PBE predicts that intermetallic Ni4MnAg3 [#139] has a volume per atom of 13.8 Å^3/atom.